Simulation summary

- Pm-3m ScPd3(111)/P6_3/mmc Ti2AlC(0001) junction: r2SCAN+rVV10 work of separation 4.42 J/m², smallest cross-interface atomic separation 2.48 Å, Φ(ScPd3) − Φ(Ti2AlC) -0.274 eV
- Pm-3m MgAu(111)/P-42_1m BaTe3(101) junction: r2SCAN+rVV10 smallest cross-interface atomic separation 2.74 Å, dipole-induced potential shift at the interface -1.03 eV
- HfZr2N (Cmc21): r2SCAN+rVV10 with HSE06's edges n-type Schottky barrier height on GaN(10−10) (r2SCAN+rVV10 with HSE06 band edges) 1.71 eV, Φ_Bp at the GaN(10−10) interface (r2SCAN+rVV10, HSE06 band edges) 1.54 eV
- F-43m AlSb(100) on I-4 ZnAl2Te4(100): r2SCAN+rVV10 work of separation 1.22 J/m², smallest cross-interface atomic separation 2.54 Å, dipole-induced potential shift at the interface -0.525 eV